{"formula": "Na2CdGe2S6", "sg": "Cc", "xc": "rev-vdW-DF2", "formation enthalpy [eV/atom]": -0.7}
{"formula": "lanthanum cobalt germanide (LaCoGe3)", "sg": "I4mm", "xc": "RPBE", "formation enthalpy [eV/atom]": -0.6}
{"formula": "brownmillerite-type Sr2Co2O5", "sg": "Ima2", "xc": "B3LYP", "formation enthalpy [eV/atom]": -2.2}
{"formula": "CuInTe2", "sg": "I-42d", "experimental value": "formation enthalpy = -107.1 kJ/mol", "xc": "SCAN", "formation enthalpy [eV/atom]": -0.3}
{"formula": "skutterudite CoSb3", "experimental value": "formation enthalpy = -16 kcal/mol (single crystal, 298 K)", "xc": "revPBE+D3", "formation enthalpy [eV/atom]": -0.2}
{"formula": "B1 HoN", "experimental value": "formation enthalpy = -356 kJ/mol, or -1.84 eV/atom (rock salt)", "xc": "PBE+D3", "formation enthalpy [eV/atom]": -1.9}
{"formula": "rhombohedral TiF3", "sg": "R-3c", "experimental value": "formation enthalpy = -1412.1 kJ/mol (298 K)", "xc": "PET-OMat (a learned potential that was trained on PBE), at its own relaxed structure and not DFT's", "remark": "in space group Pm-3m", "formation enthalpy [eV/atom]": -3.3}
{"formula": "Heusler LiPd2Ge", "sg": "Fm-3m", "xc": "vdW-DF-cx", "formation enthalpy [eV/atom]": -0.6}